Simulation summary

crystal  space group  method  remark  electron effective mass [electron masses]
monoclinic Na3Li2Cl5  C2/m  DFT-PBEsol  -  0.42
Li2VNbO6  R-3  DFT-r2SCAN  doubtful  0.61